Computed values

Within r2SCAN with spin–orbit coupling, holes in Bi3AsS3 (P2_1/m) (remark: The undoped crystal's own electrons and holes change the coefficient by 10 μV/K or more up to 10¹⁹ per cm³ at 300 K, up to 10²⁰ at 600 K and up to 10²⁰ at 900 K, and the second set's often at heavier doping and lower temperature too. Those values hang on the gap, and on giving electrons and holes the same relaxation time. r2SCAN usually makes a gap too narrow. HSE06 gives these bands a gap of 0.05 eV) is found to have a Seebeck coefficient at 900 K (doping 1e+18 per cm³) of 10 μV/K.
Within HSE06 with spin–orbit coupling, holes in Ba2BiAlO6 (Fm-3m) is found to have a Seebeck coefficient at 900 K (doping 1e+18 per cm³) of 792 μV/K, a Seebeck coefficient at 900 K (doping 1e+19 per cm³) of 647 μV/K, a Seebeck coefficient at 900 K (doping 1e+20 per cm³) of 449 μV/K and a Seebeck coefficient at 900 K (doping 1e+21 per cm³) of 254 μV/K.
Within HSE06 with spin–orbit coupling, holes in cubic lead scandium tantalate is found to have a Seebeck coefficient at 900 K (doping 1e+18 per cm³) of 680 μV/K, a Seebeck coefficient at 900 K (doping 1e+19 per cm³) of 483 μV/K, a Seebeck coefficient at 900 K (doping 1e+20 per cm³) of 292 μV/K and a Seebeck coefficient at 900 K (doping 1e+21 per cm³) of 150 μV/K.
Holes in EuGe2-type barium disilicide was studied in HSE06 with spin–orbit coupling, where its Seebeck coefficient at 900 K (doping 1e+18 per cm³) equals -7 μV/K, its Seebeck coefficient at 900 K (doping 1e+19 per cm³) equals -7 μV/K, its Seebeck coefficient at 900 K (doping 1e+20 per cm³) equals -7 μV/K and its Seebeck coefficient at 900 K (doping 1e+21 per cm³) equals -2 μV/K.
Within r2SCAN with spin–orbit coupling, holes in Bi2Ge3S6 (C2/m) (remark: The undoped crystal's own electrons and holes change the coefficient by 10 μV/K or more up to 10¹⁸ per cm³ at 300 K, up to 10¹⁹ at 600 K and up to 10²⁰ at 900 K, and the second set's often at heavier doping and lower temperature too. Those values, of which some even have their sign reversed, hang on the gap, and on giving electrons and holes the same relaxation time. r2SCAN usually makes a gap too narrow. HSE06 gives these bands a gap of 0.38 eV) is found to have a Seebeck coefficient at 900 K (doping 1e+19 per cm³) of -11 μV/K.
Holes in SrBi2O6 (P6_3/mcm) was studied in HSE06 with spin–orbit coupling, where its Seebeck coefficient at 900 K (doping 1e+18 per cm³) equals 799 μV/K, its Seebeck coefficient at 900 K (doping 1e+19 per cm³) equals 600 μV/K, its Seebeck coefficient at 900 K (doping 1e+20 per cm³) equals 403 μV/K and its Seebeck coefficient at 900 K (doping 1e+21 per cm³) equals 212 μV/K.
Within r2SCAN with spin–orbit coupling, electrons in CuSnSbSe3 (P2_1/m) (remark: The undoped crystal's own electrons and holes change the coefficient by 10 μV/K or more up to 10¹⁹ per cm³ at 600 K and up to 10²⁰ at 900 K, and the second set's often at heavier doping and lower temperature too. Those values hang on the gap, and on giving electrons and holes the same relaxation time. r2SCAN usually makes a gap too narrow. HSE06 gives these bands a gap of 0.66 eV) is found to have a Seebeck coefficient at 900 K (doping 1e+18 per cm³) of -38 μV/K.
Holes in LaAgSb2 (P4/nmm) was studied in r2SCAN with spin–orbit coupling (remark: The undoped crystal's own electrons and holes change the coefficient by 10 μV/K or more up to 10²¹ per cm³ at 300 K, up to 10²¹ at 600 K and up to 10²¹ at 900 K, and the second set's often at heavier doping and lower temperature too. Those values, of which some even have their sign reversed, hang on the overlap, and on giving electrons and holes the same relaxation time. r2SCAN can close a real gap), where its Seebeck coefficient at 900 K (doping 1e+18 per cm³) equals -29 μV/K, its Seebeck coefficient at 900 K (doping 1e+19 per cm³) equals -29 μV/K and its Seebeck coefficient at 900 K (doping 1e+20 per cm³) equals -31 μV/K.